In2ZnCu2SeS4 in Cm was studied in r2SCAN+D4 (remark: doubtful: it includes the strain energy of another functional's geometry), where its energy of mixing from Cu2ZnIn2Se5 and Cu2ZnIn2S5 in the Cm structure equals 5.777 meV/atom.